sulvanite-type TaCu3Te4; r²SCAN+D4; ρ_calc: 7.06 g/cc; energy relative to the most stable decomposition products: -76 meV/atom
CuI (dopant: Zn, doping density: 10^15/cm³, growth: 250 °C at anion share 1); HSE (33% exact exchange) defect energies in mass action (remark: an upper limit); log10 of the compensating charge density in e/cm³: 12
GaSb: GaSb with 2 Si added, and 1 Ga and 2 Sb removed, in charge state −2, structure 3c06ac; r2SCAN meta-GGA; energy difference ΔE with respect to the starting configuration: -0.40 eV
Zr6Au2O (zirconium gold oxide) (No. 139); DFT (PBE); E_form: -0.90 eV/atom
N–Nb pair (3-fold coordinated N) in 2-nm-thick HfO2 on top of 1.6-nm-thick SiO2; VASP (HSE06 single points, Freysoldt); log10 ΔVT [mV]: -0.666; log10(J_gate in A/cm2): -3.64; log10 of the random telegraph noise in µV: 1.95
NbTe3 (niobium telluride) (No. 11); rev-vdW-DF2; E_form: -0.31 eV/atom
Pb2BiO6P (No. 62); r2SCAN meta-GGA; ρ_calc: 7.64 g/cc; energy relative to the most stable decomposition products: 27 meV/atom; cohesive energy of the solid: 4.61 eV/atom
bcc W; r2SCAN meta-GGA; E_form: 0.00 eV/atom